DFT results

Q: What does r2SCAN+rVV10//rev-vdW-DF2 give for CH₃C(O)NCH(ads) on Ru(101̄5) (remark: the same calculation in rev-vdW-DF2 missed its lab check)?
A: The formation energy with CH₄(g), NH₃(g), H₂O(g) and H₂(g) as reference species is 2.72 eV.

Task: estimate the r2SCAN+rVV10 result for wurtzite ZnO with 25% Cd on the cation sublattice ((0001)-oriented film at -1% biaxial strain, single Zn₃₆Cd₁₂O₄₈ special quasirandom structure, monodomain).
Answer: clamped-ion piezoelectric coefficient e33 -0.69 C/m², ionic contribution to the piezoelectric coefficient e33 2.01 C/m² and clamped-ion elastic constant C33 296 GPa